CaF2-type Al2Pt, (001) plane strained biaxially by +2% by DFT (PBEsol) => DOS near EF (about ±0.2 eV) 0.402 states/eV per atom, ⟨vF⟩ 9.706 10⁵ m/s, strain-induced change in total energy 7.039 meV per atom, ⟨σ∥⟩ (tension positive) 3.323 GPa
AlCu6Ge in Pmm2, No. 25, (100) plane strained biaxially by +2% by DFT (PBE) => DOS near EF (about ±0.2 eV) 0.283 states/eV per atom
Ni4Co2PtMn in Pmm2, No. 25 by r2SCAN meta-GGA => DOS near EF (about ±0.2 eV) 0.911 states/eV per atom, spin polarization near the Fermi level -64.49 %, largest single-site spin moment (m_max) 3.463 μ_B
C15 Bi2Cs, cell parameters taken from RbBi2 by DFT-LDA (remark: doubtful: the k-mesh, or the interpolation on it, may be too coarse) => DOS near EF (about ±0.2 eV) 0.716 states/eV per atom